Calculated properties

monoclinic HfO2 in P21/c, interstitial Ru, charge +2, spin 1, about Ci symmetry, nucleus: Hf with 7 O at 2.02 to 2.29 Å, 4.73 Å from the atom with the most spin, mean of 2 alike
functional: HSE06 hybrid DFT
remark: hardly checked against measurements for such a metal; the ground state is unsure; the isotropic part lacks core polarization
isotropic component of the ¹⁷⁷Hf hyperfine tensor: 4.05 MHz
¹⁷⁷Hf anisotropic hyperfine parameter b (A∥ = a + 2b): 0.53 MHz